Calculated properties

r²SCAN+rVV10 predicts that the cross-layer Te_SV_S complex in suspended monolayer 2H-MoS2 (remark: not checked against measurements) has a charge-neutral formation energy, solid Te and α-S references of 4.26 eV.
r²SCAN predicts that Sn migration by the vacancy mechanism in Nb [Im-3m] (path: the lowest for long-range travel, on Nb's site, paired with a vacancy of Nb) (remark: an unconfirmed saddle) has a diffusion energy barrier of 0.71 eV.
transition-state theory on RPBE with PBEsol's prefactor predicts that a single manganese adatom at a close-packed step of V(110) (remark: the same calculation in r2SCAN+rVV10 missed its lab check on barriers; functionals disagree on its spin; only a scale, as the barrier is under 3 kT) has a terrace diffusion hop rate per path at 400 °C of 1.3e+11 s⁻¹.
r²SCAN predicts that diffusion of the Rh vacancy along the Σ3 (111)[1-10] symmetric tilt grain boundary in CsCl-type RhAl (remark: not checked against measurements) has an E_seg relative to the same defect in bulk RhAl (negative = bound) of -0.12 eV.
optB88-vdW//rev-vdW-DF2 predicts that the reaction Ru(CH2CHCH2)2(cod)* → Ru(cyclo[CCH2CH2CHCHCH2CH2CH])(CH2CHCH2)2* + H* on Ru(0001) precovered with 7.5 CO per nm² (1.59 nm² cell, cod: 1,5-cyclooctadiene) (remark: the same calculation in rev-vdW-DF2 missed its lab check on clean surfaces' barriers; the barrier may be too high, as the path starts above the reactants' lowest state; any barrier to entering the layer is left out) has a TS energy vs. gas-phase reactant of 0.12 eV.
r²SCAN on r²SCAN+rVV10 geometries predicts that intact adsorbed pyrrole on clean NiSi(010) (Pnma setting, b the shortest axis) (adsorbed at an areal density of 0.89/nm²) (remark: the thin slab distorts; the surface is metastable, as it has a lower form) has a work function (WF) of the surface with the adsorbed species of 3.67 eV.
one-shot HSE06 on r²SCAN+rVV10 orbitals and geometries gives a slab model of the monoclinic Hf0.5Zr0.5O2 (001) surface (P21/c, free-standing, 6 cation layers) (Hf and Zr in alternate planes, 2×1 cell, bare, doped with 1 Ce for Hf per 53 Å² cell, dopants in the middle layers) (remark: not checked against measurements; the k-mesh can miss a band edge) an ionisation potential at the surface with the higher vacuum level before doping of 8.62 eV, an IP (face with the lower vacuum level prior to doping) of 8.12 eV, an EA at the face with the higher vacuum level prior to doping of 4.15 eV, an EA at the face with the lower vacuum level prior to doping of 3.65 eV and a calculated energy gap (counting any surface states) of 4.47 eV.
r²SCAN predicts that Ru substituting for Si at the (114)[1-10] symmetric tilt grain boundary in C11b MoSi2 (one solute atom per 0.81 nm²) (remark: not checked against measurements; may not be fully relaxed) has an E_seg,min (from a substitutional site in bulk MoSi2, negative if bound) of -4.06 eV.
HSE06 ΔSCF on r²SCAN geometries predicts that an O atom (of a hydroxyl; neighbours Zn at 2.08 Å (which has 5 O), In at 2.17 Å (6 O), In at 2.32 Å (6 O); H at 0.981 Å; 0.98 Å from the defect) at interstitial H (charge -1; as a hydroxyl; nearest metals In at 2.2 Å, In at 2.5 Å, Zn at 2.5 Å, In at 2.9 Å and Zn at 3.2 Å) in amorphous indium-zinc oxide (2:1 In:Zn) (remark: a learned potential made the glass; it may ionize in a larger cell; metals trap two of the electrons, and in HSE06 such forms are almost never as stable as charge +1; without the cell's charged background, about 0.2 eV higher per unit of positive charge) has an O 1s XPS binding energy shift vs. the mean over O atoms in the defect-free film of 1.07 eV.
r²SCAN+rVV10 predicts that the etch step *In + *OH + HF(g) + H2O(g) → *In-F + H2O(g) + H2O(g) (HF turning OH into H2O, with H2O as the proton's relay) on hydroxylated bixbyite In2O3(111) with 3.4 bridging OH per nm² (simulation box with 1.78 nm² in-plane area) (remark: not checked against measurements; no saddle was found; the barrier from the intact adsorbed state is unknown) has an activation barrier with respect to the path's initial configuration of 0.00 eV.
HSE06-D3(BJ)//r²SCAN+rVV10 with a ωB97M-V cluster correction predicts that the etch step (*O)3SiF + HBr(g) → (*O)2SiBrF + *OH (HBr breaking the Si-O back bond) on amorphous SiO2 surface bearing 4.1 OH per square nanometer (1.45 nm² slab cell, reaction at the Si with starting bonds of 1.58 Å to F and 1.60, 1.61 and 1.63 Å to O, of which the 1.63 Å one is cleaved) (remark: r2SCAN+rVV10 missed its lab check on barriers; one patch of a glass that a learned potential made; one site of one small amorphous model; the reference surface relaxed to a lower form; the surface is metastable, as it has a lower form) has an Ea (from the adsorbed state) of 1.33 eV, a ΔETS vs. isolated reactants of 1.01 eV, a reverse barrier height of 1.60 eV and a largest energy rise from any state to a later one on the reaction profile (overall barrier) of 1.33 eV.
HSE predicts that Ga on Al's site next to Si on Al's site in α-Al2O3 [R-3c] (in its lowest form at each charge) (remark: not checked against measurements) has a ΔE^f (q = +1, EF = Ev, hydrostatic, ΔV/V0 = -1.5%) of 10 meV, a ΔE^f (q = +1, EF = Ev, hydrostatic, ΔV/V0 = +1.5%) of -8 meV, a strain-induced shift in formation energy under -2% in-plane biaxial strain on (001), q = +1, EF = E_VBM of 83 meV, a strain-induced shift in formation energy under +2% in-plane biaxial strain on (001), q = +1, EF = E_VBM of 140 meV, a change in defect formation energy at -1% strain under uniaxial stress along [100] for charge state +1, most favorable orientation, Fermi level at the VBM of 10 meV and a change in defect formation energy at +1% strain under uniaxial stress along [100] for charge state +1, most favorable orientation, Fermi level at the VBM of 21 meV.